DFT results

[rev-vdW-DF2] orthorhombic selenium(IV) oxide (SeO₂) (Pmc2₁, orthorhombic), (100) plane strained biaxially by -0.75% (remark: doubtful: it relaxed to a cell whose proportions differ from the given one's by over 8%): median optical transition energy = 6.249 eV, elastic strain energy = 0.535 meV atom⁻¹, average in-plane normal stress (+ tensile, − compressive) = -0.424 GPa
[PBEsol] rhombohedral Ca₃Sn₂GeF₁₈ (R32, rhombohedral), constrained to the Sr₃Sn₂GeF₁₈ lattice: median optical transition energy = 12.32 eV
[r2SCAN] 4H-tin(IV) sulfide, +2% uniaxial deformation along [112̄0]: median optical transition energy = 5.900 eV
[PBEsol] monoclinic Na₄Y₂ScInS₈ (C2/m, monoclinic), (100) plane strained biaxially by +2%: median optical transition energy = 5.363 eV, elastic strain energy = 5.123 meV atom⁻¹, average in-plane normal stress (+ tensile, − compressive) = 1.971 GPa
[PBEsol] K2NiF4-type dicalcium germanate (I4/mmm, tetragonal): median optical transition energy = 8.895 eV
[SCAN+rVV10] orthorhombic AgRhGeS₄ (Imma, orthorhombic): median optical transition energy = 3.827 eV
[r2SCAN] trigonal magnesium hafnium fluoride MgHfF₆ (P3̄1c, trigonal): median optical transition energy = 14.23 eV
[SCAN] orthorhombic lithium aluminum diselenide (LiAlSe₂) (Fdd2, orthorhombic): median optical transition energy = 6.722 eV
[PBEsol] monoclinic Cs₂TiF₂I₄ (C2/m, monoclinic), constrained to the Cs₂TiF₂Br₄ lattice: median optical transition energy = 2.865 eV
[PBEsol] hexagonal lanthanum copper selenide LaCuSe₂ (P6₃/mmc, hexagonal): median optical transition energy = 4.810 eV
[PBEsol] MgZn5S4Te2 (R3): median optical transition energy = 5.337 eV
[r2SCAN] CsNaO8BrCl (R3m): median optical transition energy = 11.62 eV
[r2SCAN] NaAlS2 (R3m), on the lattice of AgAlS2: median optical transition energy = 7.349 eV
[PBEsol] monoclinic barium calcium aluminum oxide BaCaAl₂O₅ (Cm, monoclinic): median optical transition energy = 9.354 eV
[PBEsol] tetragonal BIT, external pressure of 7.5 GPa: median optical transition energy = 5.569 eV
[PBEsol] BeAg2SnTe3S (P1): median optical transition energy = 2.865 eV
[PBEsol] monoclinic cadmium metaniobate (CdNb₂O₆) (C2/m, monoclinic), (001) plane strained biaxially by -3.6%: median optical transition energy = 7.408 eV, elastic strain energy = 24.10 meV atom⁻¹, average in-plane normal stress (+ tensile, − compressive) = -7.865 GPa
[MVS] tetragonal ordered Cs₀.₅K₀.₅CaSb (P4mm, tetragonal): median optical transition energy = 4.298 eV
[mTASK] trigonal barium silver aluminum fluoride BaAgAlF₆ (P312, trigonal): median optical transition energy = 20.33 eV
[PBEsol] Ba2BiTaO6 (C2/m), +1.5% uniaxial strain along [001], other dimensions held: median optical transition energy = 6.179 eV, elastic strain energy = 2.274 meV atom⁻¹, uniaxial tensile stress (negative in compression) = 3.450 GPa
[HSE06+BSE] monoclinic tetrachlorosilane (SiCl₄) (C2/c, monoclinic): median optical transition energy = 9.977 eV
[PBEsol] 8H-carborundum (P6₃mc, hexagonal), [112̄0], [11̄00] shear strain component = +1.8%: median optical transition energy = 7.174 eV, elastic strain energy = 1.973 meV atom⁻¹, shear stress = 3.368 GPa
[HSE06+BSE] AlGeP (P3m1): median optical transition energy = 4.245 eV
[rMGGAC] trigonal ordered Ga₀.₇₅Al₀.₂₅Se₀.₇₅S₀.₂₅ (P3m1, trigonal), external pressure of 4.5 GPa: median optical transition energy = 6.210 eV
[LAK] rhombohedral barium orthovanadate (Ba₃V₂O₈) (R3̄m, rhombohedral), +1% uniaxial deformation along [11̄00]: median optical transition energy = 7.948 eV, elastic strain energy = 0.257 meV atom⁻¹, uniaxial tensile stress (negative in compression) = 0.743 GPa
[r2SCAN] rhombohedral NaLiSnTeO₆ (R3, rhombohedral): median optical transition energy = 10.02 eV
[r2SCAN] cubic thallium cadmium trifluoride (TlCdF₃) (Pm3̄m, cubic): median optical transition energy = 8.218 eV
[LAK] orthorhombic MgGeSe₃ (Pnma, orthorhombic): median optical transition energy = 2.006 eV
[rev-vdW-DF2] orthorhombic tin magnesium selenide SnMgSe₂ (Pmmn, orthorhombic): median optical transition energy = 2.349 eV
[PBEsol] Ni2In-type strontium difluoride (P6₃/mmc, hexagonal), external pressure of 3 GPa: median optical transition energy = 13.33 eV
[PBEsol] monoclinic indium tin fluoride In₂SnF₆ (C2/m, monoclinic) (remark: doubtful): median optical transition energy = 4.628 eV
[r2SCAN] Tl3SeO3F3 (R3), on the lattice of Tl3TeO3F3: median optical transition energy = 7.029 eV